Simulation summary

Crystal, Case, Method, Remark, Work function change upon coating [eV]
clean Mo(110), "ordered monolayer of the carboxylic acid C13H10O2 (R-COOH → RCOO* + ½ H2, R = biphenyl-4-yl), 4.09 molecules per nm², 2 per cell", BEEF-vdW on rev-vdW-DF2 geometries, "this kind of calculation missed its lab check; such changes were mostly too negative; a carboxylate has bent over, and binds through its carbon too", -0.77
clean Cu(100), "ordered monolayer of the phosphonic acid C6H7O3P (R-PO(OH)2 → RPO3H* + ½ H2, R = phenyl), 5.26 molecules per nm², 2 per cell", rev-vdW-DF2, "this kind of calculation missed its lab check; such changes were mostly too negative; a proton has passed between the heads, so the equation gives their average form", -1.66